Computed values

an excess Ti atom in non-crystalline Ti35Al15N50 (largest-void insertion with ionic relaxation, mean of the per-site values) was studied in PBEsol on r²SCAN geometries (remark: the same calculation in r2SCAN missed its lab check; a learned potential made the glass; the glass settled further at some sites; some hops end in hardly any well; some hops don't start from their lowest state; single hops understate the barrier to diffusion), where its lowest hopping barrier (single jump) equals 1.99 eV and its dissolution energy at the saddle point of the lowest-barrier hop, relative to bulk Ti equals 0.35 eV. an excess La atom in non-crystalline Ti37Al27C36 (largest-void insertion with ionic relaxation, mean of the per-site values) was studied in PBEsol on r²SCAN geometries (remark: the same calculation in r2SCAN missed its lab check; a learned potential made the glass; single hops understate the barrier to diffusion), where its lowest hopping barrier (single jump) equals 1.71 eV and its dissolution energy at the saddle point of the lowest-barrier hop, relative to bulk La equals 1.87 eV.